Calculated properties

gaseous Mo(MeCp)(CO)2, name: dicarbonyl(methylcyclopentadienyl)molybdenum | G0W0@ωB97X-D3(BJ)//ωB97X-D3(BJ) (remark: not checked against measurements) | IE of occupied level 25, numbered from the top with degenerate levels merged: 24.2 eV | IE of occupied level 26, numbered from the top with degenerate levels merged: 27.2 eV | IE of occupied level 27, numbered from the top with degenerate levels merged: 33.2 eV
gaseous Ru(CO)3(thf), name: tricarbonyl(tetrahydrofuran)ruthenium | G0W0@ωB97X-D3(BJ)//ωB97X-D3(BJ) (remark: not checked against measurements) | IE of occupied level 25, numbered from the top with degenerate levels merged: 26.0 eV | IE of occupied level 26, numbered from the top with degenerate levels merged: 33.0 eV | IE of occupied level 27, numbered from the top with degenerate levels merged: 33.6 eV